Calculated properties

Task: estimate the r²SCAN + spin-orbit coupling result for electrons in C4H2KN3O in P21/c (remark: The electrons are so heavy that they may hop rather than move in bands, which the calculation assumes).
Answer: thermopower at 600 K for a doping level of 1e+18 cm⁻³ -763 uV/K, thermopower at 600 K for a doping level of 1e+19 cm⁻³ -564 uV/K, thermopower at 600 K for a doping level of 1e+20 cm⁻³ -365 uV/K and thermopower at 600 K for a doping level of 1e+21 cm⁻³ -161 uV/K

Q: What does DFT (r2SCAN) give for NaPO3NH3 in P63 (at 300 K)?
A: The anharmonic phonon linewidth as a percentage of phonon frequency (weighted by heat capacity) is 2.5.

Task: estimate the DFT (r2SCAN) result for In5PtSr in No. 123.
Answer: principal component of the electric field gradient at the platinum site 0.87 ×10²¹ V/m² and asymmetry parameter η of the Pt EFG tensor 0.00

Q: What does r²SCAN with HSE06 band edges give for a substitutional oxygen impurity at the nitrogen site in Hf3N4 in No. 12 (4i site at (0.15, 0, 0.34), under the growth conditions most favorable for the defect) (remark: further charges may be stable)?
A: The formation energy E_f of the defect with charge +1 for a Fermi level at the top of the valence band is -1.73 eV and the formation energy E_f of the defect with charge 0 for a Fermi level at the top of the valence band is 0.15 eV.